With RPBE, we obtain for cubic CoZrF6 (No. 225) (remark: not the ground state) a calculated VBM–CBM gap of 0.00 eV.

With PBE, we obtain for GaAs (No. 194) (under an applied pressure of 12 GPa) a calculated VBM–CBM gap of 0.00 eV. Experimentally, GaAs (sphalerite, F-43m) at ambient pressure has a band gap of 1.42 eV (298 K).

With MACE-MPA-0 (machine-learned potential), we obtain for TiTaSi4 (No. 12) (ε_biax = +0.5% in the (001) plane) an energy difference ΔE with respect to the unstrained lattice of 0.585 meV/atom and a mean in-plane stress σ_∥ (positive = tensile) of 1.286 GPa.

With PBEsol, we obtain for InGa3Sb4 (No. 115) an elastic stiffness coefficient c44 of 32.57 GPa, a ν_VRH of 0.274, a calculated Vickers hardness (empirical relation) of 3.901 GPa, an isotropic aggregate V_P of 3.851 km s⁻¹, a speed of sound (shear waves, polycrystal) of 2.149 km s⁻¹ and a θ_D^el of 229.0 K.